{"formula": "m-hafnia", "case": "W substituting for Hf complexed with Lu substituting for Hf, lowest formation energy configuration for each q", "xc": "DFT-HSE06", "remark": "not checked against measurements", "trace of the relaxation volume tensor for q = +1, E_F at the VBM [Å3]": -0.5, "relaxation volume (charge state +1, electron reservoir at the CBM) [Å3]": -0.4, "∂E^f/∂ε_biax, (001) plane, tensile ε > 0, q = +1, E_F = VBM [meV/%]": 35, "first derivative of the defect formation energy with respect to tensile strain, [100] uniaxial stress, q = +1, Fermi level pinned at the top of the valence band [meV/%]": 33}